DFT results

HSE06 predicts that the neutral Se vacancy (V_Se) in Sc2SeS (P63/mmc) (32-atom supercell, referenced to the pure elements) (remark: doubtful: it includes the strain energy of another functional's geometry) has a formation energy of 4.43 eV. mBEEF predicts that a film with its surfaces parallel to the (010) planes of TaRu (approx. thickness 10 Å, Ni instead of the outermost Ru) has a work function of 4.98 eV. PBEsol+SOC gives a neutral B interstitial (B_i) in magnesium boron nitride (P63/m) (periodic cell with 28 atoms) a net spin moment of the cell of 1 μB, a largest spin moment on one atom of 0.246 μB and a largest orbital moment on one atom, in size of 0.000 μB. SCAN predicts that a C dopant on a Sn site (C_Sn) in Sn3Ge5 (P-43m) (16.7% C-doped) has a density of states within about 0.4 eV of the Fermi level of 0.199 states/eV per atom. PBEsol predicts that the (110) facet of BaPdGe (P213) (14.3 Å slab) has a density of states within about 0.2 eV of the Fermi level of 0.378 states/eV per atom. PBEsol gives the (100) facet of La2Pd2Sn (P4/mbm) (11.7 Å slab) a density of states within about 0.2 eV of the Fermi level of 0.557 states/eV per atom. SCAN+rVV10 gives Au4Al (I4/m) a calculated band gap of 0.00 eV. Experimentally, Au4Al (cubic) has a band gap of 0 eV (metallic, no gap). r2SCAN gives a Cr dopant on a Nb site (Cr_Nb) in hexagonal niobium disilicide (11.1% Cr-doped) a density of states within about 0.4 eV of the Fermi level of 0.317 states/eV per atom.